{"compound": "Rb2LiGaBi2", "space_group": "Ibam, orthorhombic", "method": "r2SCAN+rVV10", "mean atoms-in-molecules (AIM) basin volume for Rb [Å³]": 32.0, "mean atoms-in-molecules (AIM) basin volume for Li [Å³]": 4.5, "mean atoms-in-molecules (AIM) basin volume for Ga [Å³]": 21.4, "mean atoms-in-molecules (AIM) basin volume for Bi [Å³]": 56.0}
{"compound": "Er2Co3Ga9", "space_group": "Cmcm, orthorhombic", "method": "r²SCAN", "mean atoms-in-molecules (AIM) basin volume for Er [Å³]": 15.2, "mean atoms-in-molecules (AIM) basin volume for Co [Å³]": 14.1, "mean atoms-in-molecules (AIM) basin volume for Ga [Å³]": 15.5}
{"compound": "SrCuZnF6", "space_group": "C2", "method": "r2SCAN+U", "mean atoms-in-molecules (AIM) basin volume for Sr [Å³]": 17.7, "mean atoms-in-molecules (AIM) basin volume for Cu [Å³]": 8.7, "mean atoms-in-molecules (AIM) basin volume for Zn [Å³]": 8.5, "mean atoms-in-molecules (AIM) basin volume for F [Å³]": 15.3}
{"compound": "Cs2YHg3F12", "space_group": "R-3m", "method": "r²SCAN", "mean atoms-in-molecules (AIM) basin volume for Cs [Å³]": 39.7, "mean atoms-in-molecules (AIM) basin volume for Y [Å³]": 12.4, "mean atoms-in-molecules (AIM) basin volume for Hg [Å³]": 17.7, "mean atoms-in-molecules (AIM) basin volume for F [Å³]": 17.1}
{"compound": "Y8PtSb3Te4", "space_group": "R-3m, rhombohedral", "method": "r2SCAN+rVV10", "mean atoms-in-molecules (AIM) basin volume for Y [Å³]": 16.8, "mean atoms-in-molecules (AIM) basin volume for Pt [Å³]": 38.3, "mean atoms-in-molecules (AIM) basin volume for Sb [Å³]": 41.3, "mean atoms-in-molecules (AIM) basin volume for Te [Å³]": 41.9}
{"compound": "C16H11BrO", "space_group": "Pc, monoclinic", "method": "r2SCAN+rVV10", "mean atoms-in-molecules (AIM) basin volume for C [Å³]": 10.3, "mean atoms-in-molecules (AIM) basin volume for H [Å³]": 6.5, "mean atoms-in-molecules (AIM) basin volume for O [Å³]": 18.1, "mean atoms-in-molecules (AIM) basin volume for Br [Å³]": 36.4}
{"compound": "Ba2NiZrS5", "space_group": "Cmc21, orthorhombic", "method": "r2SCAN+rVV10", "mean atoms-in-molecules (AIM) basin volume for Ba [Å³]": 25.4, "mean atoms-in-molecules (AIM) basin volume for Ni [Å³]": 12.5, "mean atoms-in-molecules (AIM) basin volume for Zr [Å³]": 12.9, "mean atoms-in-molecules (AIM) basin volume for S [Å³]": 28.7}
{"compound": "K2SrF6", "space_group": "P-1, triclinic", "method": "r²SCAN", "mean atoms-in-molecules (AIM) basin volume for K [Å³]": 18.5, "mean atoms-in-molecules (AIM) basin volume for Sr [Å³]": 17.0, "mean atoms-in-molecules (AIM) basin volume for F [Å³]": 15.4}
{"compound": "C8H20N2O4", "space_group": "P-1, triclinic", "method": "r2SCAN+rVV10", "mean atoms-in-molecules (AIM) basin volume for C [Å³]": 8.1, "mean atoms-in-molecules (AIM) basin volume for H [Å³]": 5.4, "mean atoms-in-molecules (AIM) basin volume for O [Å³]": 17.7, "mean atoms-in-molecules (AIM) basin volume for N [Å³]": 13.2}
{"compound": "Y2Fe2Rh2IrB4", "space_group": "Fmmm", "method": "r²SCAN", "mean atoms-in-molecules (AIM) basin volume for Y [Å³]": 14.1, "mean atoms-in-molecules (AIM) basin volume for Fe [Å³]": 11.8, "mean atoms-in-molecules (AIM) basin volume for Rh [Å³]": 15.5, "mean atoms-in-molecules (AIM) basin volume for Ir [Å³]": 19.2, "mean atoms-in-molecules (AIM) basin volume for B [Å³]": 9.2}
{"compound": "C10H6Cu2N4", "space_group": "C2/c, monoclinic", "method": "r2SCAN+rVV10", "mean atoms-in-molecules (AIM) basin volume for Cu [Å³]": 14.6, "mean atoms-in-molecules (AIM) basin volume for C [Å³]": 11.0, "mean atoms-in-molecules (AIM) basin volume for N [Å³]": 15.5, "mean atoms-in-molecules (AIM) basin volume for H [Å³]": 6.2}
{"compound": "YSc2Rh", "space_group": "Pnma, orthorhombic", "method": "r²SCAN", "mean atoms-in-molecules (AIM) basin volume for Y [Å³]": 20.2, "mean atoms-in-molecules (AIM) basin volume for Sc [Å³]": 17.9, "mean atoms-in-molecules (AIM) basin volume for Rh [Å³]": 37.0}
{"compound": "CaLaRu6B4", "space_group": "Pmmm", "method": "r²SCAN", "mean atoms-in-molecules (AIM) basin volume for Ca [Å³]": 12.1, "mean atoms-in-molecules (AIM) basin volume for La [Å³]": 18.3, "mean atoms-in-molecules (AIM) basin volume for Ru [Å³]": 16.2, "mean atoms-in-molecules (AIM) basin volume for B [Å³]": 8.1}
{"compound": "Zr2Ni4GaSb", "space_group": "P-3m1", "method": "r²SCAN", "mean atoms-in-molecules (AIM) basin volume for Zr [Å³]": 13.7, "mean atoms-in-molecules (AIM) basin volume for Ni [Å³]": 14.4, "mean atoms-in-molecules (AIM) basin volume for Ga [Å³]": 15.0, "mean atoms-in-molecules (AIM) basin volume for Sb [Å³]": 21.0}
{"compound": "PdPtAuAl", "space_group": "P4mm", "method": "r²SCAN", "mean atoms-in-molecules (AIM) basin volume for Pd [Å³]": 18.1, "mean atoms-in-molecules (AIM) basin volume for Pt [Å³]": 20.2, "mean atoms-in-molecules (AIM) basin volume for Au [Å³]": 17.8, "mean atoms-in-molecules (AIM) basin volume for Al [Å³]": 4.8}
{"compound": "Ca2PdSi2", "space_group": "C2/m", "method": "r²SCAN", "mean atoms-in-molecules (AIM) basin volume for Ca [Å³]": 14.0, "mean atoms-in-molecules (AIM) basin volume for Pd [Å³]": 23.9, "mean atoms-in-molecules (AIM) basin volume for Si [Å³]": 26.1}